calcite-type VBO3 (R-3c), transition: Curie by HSE06 fit to orders, Monte Carlo => Curie temperature T_C from exchange parameters fitted to HSE06 energies of magnetic configurations 27 K [experimental value: Curie temperature 32.5 K (calcite type)]
rhombohedral MgCrF6 (R-3, rhombohedral) by HSE06 fit to orders, Monte Carlo => Curie temperature T_C from exchange parameters fitted to HSE06 energies of magnetic configurations 2 K
double perovskite Ba2CoReO6, transition: Curie by HSE06 fit to orders, Monte Carlo => Curie temperature T_C from exchange parameters fitted to HSE06 energies of magnetic configurations 41 K